r²SCAN gives HfMnNiAl5 [I4mm, #107] a formation energy of -0.43 eV atom⁻¹.
r2SCAN+rVV10 predicts that Li2LaSbSe4 [Imma, #74] has a formation energy of -1.32 eV atom⁻¹.
r²SCAN gives LaIrPd2Al4 [R-3m, #166] a formation energy of -0.83 eV atom⁻¹.
r²SCAN gives RaS2O7 [P-1, #2] a formation energy of -1.93 eV atom⁻¹.